Task: estimate the r²SCAN molecular dynamics result for one impact of a neutral 25 eV H atom on F-modified Si(100) (13.5 F nm⁻² added to the bare p(2×2) buckled-dimer reconstruction) (normal incidence, impact parameters 0.72 Å to F (1.0 Å above the surface) and 1.81 Å to Si (0.2 Å below), slab at 0 K, depth measured from the topmost host atom, positive inward) (remark: the slab is thin for this impact; one trajectory, not a mean).
Answer: instantaneous penetration depth of the projectile at 5.7 fs -0.01 angstrom, instantaneous penetration depth of the projectile at 6.6 fs 0.60 angstrom, instantaneous penetration depth of the projectile at 12.5 fs 4.37 angstrom, instantaneous penetration depth of the projectile at 15.4 fs 4.79 angstrom, instantaneous penetration depth of the projectile at 25.3 fs 7.24 angstrom and instantaneous penetration depth of the projectile at 34.7 fs 9.30 angstrom

Task: estimate the r²SCAN molecular dynamics result for one impact of a neutral 25 eV Cl atom on rearranged form of bare β-Si3N4(0001) (incident along the normal, aimed at a point 0.1 Å from the highest Si atom, on a line that passes 0.10 Å from Si 0.6 Å below the top and 1.66 Å from N at the top, slab at 0 K, depths below the host's highest atom, negative above it) (remark: one trajectory, not a mean).
Answer: instantaneous penetration depth of the projectile at 0.8 fs -3.16 angstrom, instantaneous penetration depth of the projectile at 6.1 fs -2.53 angstrom, instantaneous penetration depth of the projectile at 11.5 fs -1.90 angstrom, instantaneous penetration depth of the projectile at 16.8 fs -1.27 angstrom, instantaneous penetration depth of the projectile at 22.3 fs -0.75 angstrom and instantaneous penetration depth of the projectile at 29.6 fs -0.65 angstrom